(110) WFe2Al surface (Fm-3m), 8.3 Å slab by vdW-DF (remark: not the ground state) -> mean density of states in a window of roughly ±0.2 eV centred on EF 0.755 states/eV per atom, spin polarisation near the Fermi level -41.44 %, largest atomic spin magnetic moment 1.307 Bohr magnetons
Li2GaPTe, slab model of the (110) surface, around 10 Å in thickness, indices relative to the ordered structure's axes, outermost Li exchanged for Ag by PBE (remark: doubtful) -> mean density of states in a window of roughly ±0.2 eV centred on EF 0.325 states/eV per atom
TaNbC2 (P-6m2), (11-20) surface, 6.1 Å film by RPBE -> mean density of states in a window of roughly ±0.2 eV centred on EF 0.399 states/eV per atom
MoFeAl (I4mm) by PBE -> mean density of states in a window of roughly ±0.2 eV centred on EF 0.733 states/eV per atom, average band velocity magnitude at EF 2.906 10⁵ m/s
2H-VS2 (P6_3/mmc), atomically thin sheet, 5L by LDA -> mean density of states in a window of roughly ±0.2 eV centred on EF 0.691 states/eV per atom, spin polarisation near the Fermi level -19.57 %, largest atomic spin magnetic moment 0.739 Bohr magnetons
(110) TiVFe2 surface (P4/mmm), 4.1 Å slab by PBEsol -> mean density of states in a window of roughly ±0.2 eV centred on EF 1.156 states/eV per atom
hcp Tb (P63/mmc) by PBEsol -> mean density of states in a window of roughly ±0.2 eV centred on EF 6.454 states/eV per atom, average band velocity magnitude at EF 0.766 10⁵ m/s, spin polarisation near the Fermi level -74.88 %, largest atomic spin magnetic moment 5.760 Bohr magnetons [expt.: ordered moment 9.5 μB (hcp, for Tb, neutron diffraction)]
Co2FeAl (P4/mmm) by PBEsol (remark: doubtful) -> mean density of states in a window of roughly ±0.2 eV centred on EF 0.294 states/eV per atom, spin polarisation near the Fermi level 38.05 %
AlCu (C2/m) by r2SCAN -> mean density of states in a window of roughly ±0.2 eV centred on EF 0.331 states/eV per atom
TaTiSi2, slab model of the (100) surface, ~7 Å thick, indexed on the ordered crystal's axes by SCAN -> mean density of states in a window of roughly ±0.2 eV centred on EF 0.648 states/eV per atom
(100) AuIn4 surface (C2/m), 9.1 Å slab by rSCAN -> mean density of states in a window of roughly ±0.2 eV centred on EF 0.294 states/eV per atom
Sr3CrN3 (P63/m), (0001) surface, 13.1 Å film by PBE (remark: doubtful) -> mean density of states in a window of roughly ±0.2 eV centred on EF 0.221 states/eV per atom